DFT results

## potassium barium neptunium fluoride K2BaNpF8 (I-4m2, tetragonal)
DFT-r2SCAN results
electron density of states mass: 37 m_e
effective density of conduction states at 300 K: 5.6e+21 per cm³
distance to the next conduction band of its spin: 0.00 eV
distance to the conduction bottom of the other spin: 0.99 eV
hole density of states mass: 42 m_e
effective density of valence states at 300 K: 6.7e+21 per cm³

## Y2ZnRhO6 (P21/c)
DFT-r2SCAN results
largest spin moment within a sphere: 0.49 μB
best other order less best altermagnet: -5.1 meV per magnetic atom

## V-Ni-Pt compound VNi6Pt2 (C2/m, monoclinic)
DFT-r2SCAN results
elastic constant (C46): -2.8 GPa

## KMg3C4O12 (R32, rhombohedral)
DFT-r2SCAN results
mean Bader basin volume (K): 16.4 Å³
mean Bader basin volume (Mg): 4.8 Å³
mean Bader basin volume (C): 2.9 Å³
mean Bader basin volume (O): 14.3 Å³

## BaPd2P (Cmmm)
DFT-r2SCAN results
mean Bader charge (Ba): 1.29 e
mean Bader charge (Pd): -0.41 e
mean Bader charge (P): -0.47 e

## zirconium tantalum boride ZrTaB2 (Amm2, orthorhombic)
DFT-r2SCAN results
states at the Fermi level: 0.31 per eV per atom

## MgPt2Au (I4/mmm)
DFT-r2SCAN results
interband ε2 (0.5 eV): 33
interband ε2 (0.75 eV): 46
interband ε2 (1 eV): 38
interband ε2 (1.25 eV): 30
interband ε2 (1.5 eV): 24
interband ε2 (2 eV): 15

## Zr-Cu-Al compound ZrCu6Al6 (Immm, orthorhombic)
DFT-r2SCAN results
remark: metallic, and in good metals electrons carry most of the heat
bulk over shear modulus: 1.57
longitudinal sound speed: 6.56 km/s
transverse sound speed: 3.85 km/s
mean sound speed: 4.27 km/s
Debye temperature: 530 K
minimum lattice thermal conductivity: 1.4 W/(m K)

## hafnium platinum silicide Hf2PtSi2 (P4/mbm, tetragonal)
DFT-r2SCAN results
states at Fermi level with spin-orbit coupling: 0.44 per eV per atom
cohesive energy with spin-orbit coupling: 6.28 eV/atom

## hafnium nickel copper phosphide Hf4NiCuP2 (Pm, monoclinic)
DFT-r2SCAN results
shear modulus: 103 GPa
Young's modulus: 257 GPa
Poisson ratio: 0.25
density: 11.5 g/cm³
hydrostatic bulk modulus: 170 GPa
universal anisotropy index: 0.23

## Ga-Al compound Ga8Al (P-1, triclinic)
DFT-r2SCAN results
calculated band gap: 0.00 eV

## C5H6OS (P2_12_12_1, orthorhombic)
DFT-HSE06 results
calculated least direct gap: 4.56 eV
calculated band gap with spin-orbit coupling: 4.51 eV